{"formula": "monoclinic Hf2Zr2Se7Te", "sg": "Pm, monoclinic", "case": "uniaxial [100] strain of -0.75%", "xc": "BEEF-vdW", "volume [Å³/atom]": 28.3}
{"formula": "rhombohedral CsLaOTe", "sg": "R3m, rhombohedral", "xc": "SevenNet-0 (machine-learned potential)", "volume [Å³/atom]": 31.8}
{"formula": "hexagonal HfWN2", "sg": "P-6, hexagonal", "xc": "LDA", "density of states within about 0.4 eV of the Fermi level [states/eV per atom]": 0.157}
{"formula": "Rh3CuZn4", "sg": "Cmcm", "xc": "PET-OMat-S (machine-learned potential)", "remark": "without LO-TO splitting", "highest zone-center phonon [cm-1]": 253}
{"formula": "orthorhombic FeCo2Pt5", "sg": "Cmmm, orthorhombic", "xc": "SevenNet-0 (machine-learned potential)", "shear modulus (Hill average) [GPa]": 50.74, "Young's modulus (Hill average) [GPa]": 140.8, "Poisson's ratio (Hill average)": 0.388, "longitudinal speed of sound in a polycrystal [km/s]": 4.054, "transverse speed of sound in a polycrystal [km/s]": 1.735, "elastic Debye temperature [K]": 241.3}
{"formula": "tetragonal CoPtNiGa", "sg": "P4/nmm, tetragonal", "xc": "r2SCAN", "remark": "doubtful: it includes the strain energy of another functional's geometry", "formation energy [eV/atom]": -0.24}
{"formula": "CO2", "sg": "P42/mnm", "xc": "HSE06+D3", "electron effective mass [m_e]": 0.71}
{"formula": "triclinic CuGeF6", "sg": "P-1, triclinic", "xc": "SevenNet-l3i5 (machine-learned potential)", "formation energy [eV/atom]": -2.11}
{"formula": "rhombohedral AlFeO3", "sg": "R3c, rhombohedral", "xc": "PBEsol", "remark": "not the ground state", "largest spin moment on one atom [μB]": 4.001}
{"formula": "tetragonal LaOs2Ga2C", "sg": "P4/mmm, tetragonal", "xc": "LDA", "bulk modulus [GPa]": 195}
{"formula": "trigonal Zr3TaAl2C2", "sg": "P-3m1, trigonal", "xc": "AM05", "density of states within about 0.4 eV of the Fermi level [states/eV per atom]": 0.409}
{"formula": "Ti8Ni", "sg": "I4/mmm", "case": "at 12 GPa", "xc": "r2SCAN", "density of states within about 0.2 eV of the Fermi level [states/eV per atom]": 1.502}
{"formula": "orthorhombic Co5Cu7", "sg": "Cmmm, orthorhombic", "xc": "SevenNet-l3i5 (machine-learned potential)", "shear modulus (Hill average) [GPa]": 61.22, "Young's modulus (Hill average) [GPa]": 166.6, "Poisson's ratio (Hill average)": 0.361, "longitudinal speed of sound in a polycrystal [km/s]": 5.609, "transverse speed of sound in a polycrystal [km/s]": 2.618, "elastic Debye temperature [K]": 389.3}
{"formula": "cubic MnRhCoSi", "sg": "F-43m, cubic", "case": "-3% (001) biaxial strain, out-of-plane dimension fixed", "xc": "PBEsol", "density of states within about 0.2 eV of the Fermi level [states/eV per atom]": 0.370, "mean Fermi velocity [10⁵ m/s]": 4.593, "spin polarisation near the Fermi level [%]": 32.55, "largest spin moment on one atom [μB]": 3.219, "magnetocrystalline anisotropy (positive for an easy axis) [meV/atom]": 0.051, "magnetocrystalline anisotropy per volume (positive for an easy axis) [MJ/m³]": 0.724}
{"formula": "Ir5GaAl4", "sg": "P4/mmm", "case": "+4.5% shear strain between [110] and [001]", "xc": "vdW-DF3-opt2", "density of states within about 0.2 eV of the Fermi level [states/eV per atom]": 0.306}
{"formula": "orthorhombic V3Cr3Ge2", "sg": "Pmm2, orthorhombic", "xc": "PBEsol", "density of states within about 0.2 eV of the Fermi level [states/eV per atom]": 0.477}